Calculated properties

r2SCAN+rVV10 run on polar o-phase of ZrO₂ (Pca2₁), (011) film at -3% biaxial strain finished: average QTAIM atomic charge of Zr = 2.69 e, average QTAIM atomic charge of O = -1.34 e